Computed values

crystal; space group; theory; refractive index at 589 nm (along a); refractive index at 589 nm (along b); refractive index at 589 nm (along c)
LiH2At; Cmcm; r2SCAN shifted to the HSE06 gap with spin–orbit coupling; 1.93; 1.88; 1.95